Q: What does ωB97X-D3(BJ) give for the InCl3 + HBr → InBrCl2 + HCl TS (protolysis, gas phase) (S = 0 pathway)?
A: The H-Cl distance (forming bond) is 1.66 Å and the H-Cl Mayer bond order (forming bond) is 0.38.

Q: What does ωB97X-D3(BJ) give for the MoHCl3 + H2 → MoH2Cl2 + HCl TS (protolysis, gas phase) (triplet pathway)?
A: The H-Cl distance (forming bond) is 1.48 Å and the H-Cl Mayer bond order (forming bond) is 0.53.

Task: estimate the ωB97X-D3(BJ) result for the transition state of the gas-phase protolysis Mo(CH3O)Cl3 + CH3OH → Mo(CH3O)2Cl2 + HCl (triplet path).
Answer: H-Cl distance (forming bond) 1.44 Å and H-Cl Mayer bond order (forming bond) 0.66

Q: What does ωB97X-D3(BJ) give for the reactant complex (RC) for RuCl4 + HN(CH3)2 → Ru(N(CH3)2)Cl3 + HCl (protolysis, gas phase) (spin singlet) (remark: spin-contaminated)?
A: The H-Cl distance (bond that the reaction forms) is 2.81 Å and the H-Cl Mayer bond order (bond that the reaction forms) is 0.00.

Task: estimate the ωB97X-D3(BJ) result for the MoO2Cl2 + PH3 → MoO2(PH2)Cl + HCl TS (protolysis, gas phase) (S = 0 pathway).
Answer: H-Cl distance (forming bond) 1.47 Å and H-Cl Mayer bond order (forming bond) 0.57

Q: What does ωB97X-D3(BJ) give for the SiCl4 + (CH3)2NNH2 → SiCl3NHN(CH3)2 + HCl TS (protolysis, gas phase) (S = 0 pathway)?
A: The H-Cl distance (forming bond) is 1.82 Å and the H-Cl Mayer bond order (forming bond) is 0.34.

Q: What does ωB97X-D3(BJ) give for the reactant adduct in the vapor-phase protolysis step WCl5 + CH3CH2OH → W(CH3CH2O)Cl4 + HCl (calculated as a doublet)?
A: The H-Cl distance (bond that the reaction forms) is 2.60 Å and the H-Cl Mayer bond order (bond that the reaction forms) is 0.03.